{"compound": "HfZrSi2O8", "space_group": "I-4m2", "method": "r²SCAN", "remark": "doubtful: it includes the strain energy of another functional's geometry", "mixing energy relative to ZrSiO4 and HfSiO4 in the I41/amd structure [meV per atom]": 0.605}